First-principles data

wurtzite AlN with Lu on 8.33% of the cation sites (stress-free, one quasi-random Al44Lu4N48 cell) was studied in r²SCAN+rVV10 (remark: this method missed its lab check), where its k_t² equals 9.1 %.
Within r2SCAN, wurtzite AlN with Mg on 25% of the cation sites and Hf on 25% of the cation sites, with the dopants confined to every second basal plane (stress-free, Al24Mg12Hf12N48 cell) (remark: the same calculation in r2SCAN+rVV10 missed its lab check) is found to have a k_t² of 15.7 %.
wurtzite GaN with Sc on 25% of the cation sites, with the dopants confined to every second basal plane (stress-free, Ga36Sc12N48 cell) was studied in HSE06 (remark: not checked against measurements), where its k_t² equals 4.2 %.
AlN (wurtzite), In content 8.33% of cation sites ((0001) growth plane, -3% biaxial strain, disorder represented by a single quasi-random Al44In4N48 supercell) was studied in r²SCAN+rVV10 (remark: this method missed its lab check), where its k_t² equals 2.5 %.
Within r²SCAN+rVV10, wurtzite Al0.67Sc0.33N alloyed with Ca at 8.33% of the metal sites and O at 8.33% of the non-metal sites (stress-free, Al28Sc16Ca4N44O4 SQS supercell, one configuration) (remark: this method missed its lab check) is found to have a k_t² of 20.1 %.
wurtzite ZnO with Ca on 4.17% of the cation sites (stress-free, one quasi-random Zn46Ca2O48 cell) was studied in HSE06 (remark: not checked against measurements), where its k_t² equals 8.3 %.
Within r²SCAN+rVV10, wurtzite AlN with Sc on 20.8% of the cation sites (stress-free, one quasi-random Al38Sc10N48 cell) (remark: this method missed its lab check) is found to have a k_t² of 13.4 %.
wurtzite AlN with Zn on 12.5% of the cation sites and Mo on 4.17% of the cation sites (stress-free, one quasi-random Al40Zn6Mo2N48 cell) was studied in r2SCAN (remark: the same calculation in r2SCAN+rVV10 missed its lab check), where its k_t² equals 6.3 %.
wurtzite ZnO in which Li replaces 8.33% of the cations and 4.17% of the O sites are left vacant for charge compensation (stress-free, Zn44Li4O46 SQS supercell, one configuration) was studied in HSE06 (remark: not checked against measurements), where its k_t² equals 8.2 %.
AlN (wurtzite), Y content 33.3% of cation sites ((0001) growth plane, -2% biaxial strain, disorder represented by a single quasi-random Al32Y16N48 supercell) was studied in r²SCAN+rVV10 (remark: this method missed its lab check), where its k_t² equals 8.6 %.
GaN (wurtzite), Sc content 58.3% of cation sites (stress-free, Sc28Ga20N48 SQS supercell, one configuration) was studied in PBEsol (remark: not checked against measurements), where its k_t² equals 45.3 %.
AlN (wurtzite), Mg content 12.5% and Sn content 12.5% of cation sites (stress-free, Al36Mg6Sn6N48 SQS supercell, one configuration) was studied in HSE06 (remark: the same calculation in r2SCAN+rVV10 missed its lab check), where its k_t² equals 8.5 %.
wurtzite AlN with In on 12.5% of the cation sites and Gd on 12.5% of the cation sites (stress-free, one quasi-random Al36In6Gd6N48 cell) was studied in LDA (remark: the same calculation in r2SCAN+rVV10 missed its lab check), where its k_t² equals 8.6 %.
wz-AlN with Zr and compensating vacancies on 6.25% and 2.08% of the cation lattice sites, respectively ((0001) growth plane, +1% biaxial strain, disorder represented by a single quasi-random Al44Zr3N48 supercell) was studied in r²SCAN+rVV10 (remark: this method missed its lab check), where its k_t² equals 14.1 %.
Within r²SCAN+rVV10, wurtzite GaN with Mg on 16.7% of the cation sites and Ti on 16.7% of the cation sites ((0001) film at 0% biaxial strain, one quasi-random Ga32Mg8Ti8N48 cell) (remark: not checked against measurements) is found to have a k_t² of 4.0 %.
wurtzite Al0.75Sc0.25N with Si on 8.33% of the cation sites and C on 8.33% of the anion sites (stress-free, one quasi-random Al32Sc12Si4C4N44 cell) was studied in r²SCAN+rVV10 (remark: this method missed its lab check), where its k_t² equals 17.4 %.